Simulation summary

monoclinic gallium(III) oxide, V_Ga, Ga site, CN = 4 (O), d_avg = 1.84 Å, M = 1 μB (q = -2), 0 μB (q = -3), metastable at q = -2; HISS (remark: one charge is never the lowest (negative U); such values missed their lab check); emission width at 0 K (electron capture at charge -2) 0.59 eV
aqueous oxidation of the Si-Si bond of Si(OSiH3)2(SiH3)-SiH3 (a cluster model of silicon under its native oxide) by HO2⁻, 1 M etchant, +3 explicit H2O, multi-step oxidation; ωB97M-V/C-PCM//B3LYP-D4 (remark: this method missed its lab check; the change with temperature is unreliable; rough, as its top isn't a saddle); log10 of the Eyring rate per bond in s⁻¹ (80 °C, 1 mol/L of etchant) 8.2
amorphous In-Zn oxide (In:Zn = 1:2), In atom (neighbours O at 2.07, 2.13, 2.14, 2.16 and 2.31 Å; nearest metal Zn at 3.04 Å; 4.37 Å from the defect) at an O vacancy (charge +1; the missing O was bonded to 3 Zn; nearest metals Zn at 1.7 Å, Zn at 1.8 Å, Zn at 2.1 Å, Zn at 2.9 Å and Zn at 3.2 Å); DFT-r2SCAN (remark: a learned potential made the glass; it may ionize in a larger cell; this form is never the stable one in HSE06); net s spin on the atom (in its PAW sphere) 0.003 electrons; net p spin on the atom (in its PAW sphere) 0.001 electrons; net d spin on the atom (in its PAW sphere) 0.000 electrons
[B(C2H3O2)(OH)2]⁰(aq), trigonal planar, singlet, ligand bound by 1 carboxyl O; ligand, in any protonation state: acetate; B3LYP-D4/C-PCM with no outer waters; highest harmonic wavenumber 3805 cm-1